First-principles data

r²SCAN+rVV10 gives MoSe₂ (2H polytype, P63/mmc) containing 6.7×10²⁰ I atoms per cm³ on 2.08% of its Se lattice sites (bulk layered, periodic doping with neutral dopants, undoped r2SCAN+rVV10 lattice constants kept, 3m site) (remark: not checked against measurements) a mean I nearest-neighbour bond length of 2.754 angstrom, a shift of I away from its nominal lattice site of 0.27 angstrom and a mean nearest-neighbour distance at the substitution site in the pristine host of 2.530 angstrom.